TiZr2SnS8 (space group C2/m) was studied in GGA-PBE (remark: doubtful: it includes the strain energy of another functional's geometry), where its enthalpy of mixing ΔH_mix from the R-3m end members TiSn3S8 and TiZr3S8 equals 30.80 meV atom⁻¹.